| Formula | Symmetry | Case | Theory | SOC-included sub-direct-gap refractive index at 589 nm | Birefringence at 589 nm (if below the direct band gap, with SOC) |
|---|---|---|---|---|---|
| HfSn2O6 | Pnnm | gap: HSE06, wavelength: 589, thickness: 500 | PBE with spin-orbit coupling, by independent particles and with the shift to HSE06's gap, at 589 nm | 2.04 | 0.096 |